r²SCAN-D4//ωB97X-D3(BJ) run on gas-phase ion-pair formation e⁻ + Ru(allyl)I(CO)3 → Ru(allyl)(CO)3⁺ + I⁻ + e⁻ (remark: not checked against measurements) finished: thermochemical reaction threshold ΔE(0 K) = 6.26 eV
CCSD(T)//ωB97X-D3(BJ) run on gaseous CoH2Cl, name: chlorodihydridocobalt (remark: not checked against measurements; a ground state's spin is unsure; a species has a lower, rearranged form) finished: VIE = 9.61 eV, E(neutral) − E(anion) with both at the neutral equilibrium geometry = 1.70 eV